Simulation summary

[HSE06 on r2SCAN geometries] Si (space group Fd-3m), Ge substituting for Si at the 30° Shockley partial, Burgers vector 1/6⟨112⟩, line along ⟨110⟩, glide plane (111), core structure: glide set, with its core atoms paired along the line, one defect per 15.4 Å of line (remark: the same calculation in r2SCAN missed its lab check): segregation energy to the dislocation for charge state 0, sign chosen so that positive means attraction = 0.06 eV
[HSE06 on r2SCAN geometries] SiC (space group P6₃mc), C self-interstitial at the C-core basal 90° Shockley partial, 4H polytype, Burgers vector 1/3⟨1-100⟩, line along ⟨11-20⟩, glide plane (0001), core structure: glide set, with the double-period reconstruction, one defect per 12.3 Å of line (remark: the same calculation in r2SCAN missed its lab check in Si): defect–dislocation binding energy at E_F = E_V + 0.49 eV, positive for attraction = 3.96 eV, defect–dislocation binding energy at E_F = E_V + 2.91 eV, positive for attraction = 5.72 eV